DFT results

| crystal | space group | case | theory | result |
|---|---|---|---|---|
| M-type LuTaO4 | C2/c | interstitial Ta | the study of a defect (r²SCAN, against HSE06's band edges) | defect's formation energy in mid-gap, under the growth that favours it 1.80 eV; interstitial's formation energy in mid-gap, from its element 1.80 eV |
| HgZn2Se3 | Cc | As on Se's site | the study of a defect (r²SCAN+rVV10, against HSE06's band edges, with one trapped carrier's self-interaction removed) | defect's formation energy in mid-gap, under the growth that favours it 1.01 eV; defect's formation energy in mid-gap on its cheapest site, under the growth that favours it 1.01 eV |
| YSc3O6 | Ia-3 | Sn on Y's site | the study of a defect (r²SCAN, against HSE06's band edges) | defect's formation energy in mid-gap, under the growth that favours it -0.28 eV |
| cubic PdSi64 | No. 215 | interstitial F (F(i)) | the study of a defect (r²SCAN, against HSE06's band edges) | defect's formation energy in mid-gap, under the growth that favours it 2.03 eV; interstitial's formation energy in mid-gap, from its element -2.20 eV |
| MgHfN2 | I41/amd | Bi on Hf's site | the study of a defect (r²SCAN, against HSE06's band edges) | defect's formation energy in mid-gap, under the growth that favours it 4.22 eV |
| tetragonal MgBeSn2P4 | No. 82 | interstitial Cu (Cu(i)) | the study of a defect (r²SCAN, against HSE06's band edges) | defect's formation energy in mid-gap, under the growth that favours it 1.11 eV; interstitial's formation energy in mid-gap, from its element 0.98 eV |
| thoreaulite (SnTa2O6) | - | Sn interstitial (Sn(i)) | the study of a defect (r²SCAN, against HSE06's band edges) | defect's formation energy in mid-gap, under the growth that favours it 2.51 eV; interstitial's formation energy in mid-gap, from its element 2.51 eV; defect's formation energy in mid-gap on its cheapest site, under the growth that favours it 2.51 eV |
| tetragonal ordered BeSn0.5Ge0.5P2 | No. 82 | Fe-for-Ge substitution (Fe(Ge)) | the study of a defect (r²SCAN, against HSE06's band edges) | defect's formation energy in mid-gap, under the growth that favours it 1.45 eV; defect's formation energy in mid-gap on its cheapest site, under the growth that favours it 1.45 eV |
| tetragonal ordered Ba0.25Sr0.75TiO3 | No. 107 | Lu-for-Ti substitution (Lu(Ti)) | the study of a defect (r²SCAN, against HSE06's band edges, with one trapped carrier's self-interaction removed) | defect's formation energy in mid-gap, under the growth that favours it 0.86 eV |
| InS | I4/mmm | interstitial P | the study of a defect (r²SCAN, against HSE06's band edges) | defect's formation energy in mid-gap, under the growth that favours it 2.76 eV; interstitial's formation energy in mid-gap, from its element 2.14 eV |
| 3C-SiC | No. 216 | Cu-for-Si substitution (Cu(Si)) | the study of a defect (r²SCAN, against HSE06's band edges) | defect's formation energy in mid-gap, under the growth that favours it 4.64 eV |
| trigonal Bi4As2S3 | No. 164 | interstitial N (N(i)) | the study of a defect (r²SCAN+rVV10, against HSE06's band edges) | defect's formation energy in mid-gap, under the growth that favours it 2.72 eV; interstitial's formation energy in mid-gap, from its element 1.69 eV |
| cubic In4GeS4 | No. 205 | As-for-Ge substitution (As(Ge)) | the study of a defect (r²SCAN, against HSE06's band edges) | defect's formation energy in mid-gap, under the growth that favours it -0.33 eV |
| rhombohedral ordered Mg0.5Hg0.5Te | No. 160 | Mg interstitial (Mg(i)) | the study of a defect (r²SCAN+rVV10, against HSE06's band edges) | defect's formation energy in mid-gap, under the growth that favours it 0.72 eV; interstitial's formation energy in mid-gap, from its element -1.02 eV |
| orthorhombic Cd3BeO4 | No. 31 | Cu-for-Cd substitution (Cu(Cd)) | the study of a defect (r²SCAN, against HSE06's band edges) | defect's formation energy in mid-gap, under the growth that favours it 0.48 eV; defect's formation energy in mid-gap on its cheapest site, under the growth that favours it 0.48 eV |
| cubic ordered Ge0.125Si0.875 | No. 215 | interstitial Pd (Pd(i)) | the study of a defect (r²SCAN, against HSE06's band edges) | defect's formation energy in mid-gap, under the growth that favours it 1.85 eV; interstitial's formation energy in mid-gap, from its element 0.82 eV |
| tetragonal CuAlTe2 | No. 122 | Sn-for-Te substitution (Sn(Te)) | the study of a defect (r²SCAN, against HSE06's band edges) | defect's formation energy in mid-gap, under the growth that favours it 1.88 eV |
| Y2ScN3 | P-3m1 | interstitial Li | the study of a defect (r²SCAN, against HSE06's band edges) | defect's formation energy in mid-gap, under the growth that favours it 0.72 eV; interstitial's formation energy in mid-gap, from its element 0.72 eV |
| trigonal ordered Ge0.5Si0.5O2 | No. 152 | interstitial Be (Be(i)) | the study of a defect (r²SCAN, against HSE06's band edges) | defect's formation energy in mid-gap, under the growth that favours it 1.79 eV; interstitial's formation energy in mid-gap, from its element -1.49 eV |
| In5SnSb3Te | P1 | interstitial Zn | the study of a defect (r²SCAN+rVV10, against HSE06's band edges) | defect's formation energy in mid-gap, under the growth that favours it 1.39 eV; interstitial's formation energy in mid-gap, from its element 1.20 eV |
| Cu2InAlTe4 | I-4 | Mn on Cu's site | the study of a defect (r²SCAN+rVV10, against HSE06's band edges) | defect's formation energy in mid-gap, under the growth that favours it 0.47 eV |
| CdI2-type NiO2 | - | Ga-for-Ni substitution (Ga(Ni)) | the study of a defect (r²SCAN+rVV10, against HSE06's band edges) | defect's formation energy in mid-gap, under the growth that favours it 1.59 eV |
| rhombohedral Ta2W2O11 | No. 166 | Br-for-O substitution (Br(O)) | the study of a defect (r²SCAN+rVV10, against HSE06's band edges, with one trapped carrier's self-interaction removed) | defect's formation energy in mid-gap, under the growth that favours it 0.22 eV |
| Sr3CaO4 | Pm-3m | interstitial Fe | the study of a defect (r²SCAN, against HSE06's band edges) | defect's formation energy in mid-gap, under the growth that favours it 3.25 eV; interstitial's formation energy in mid-gap, from its element 3.25 eV |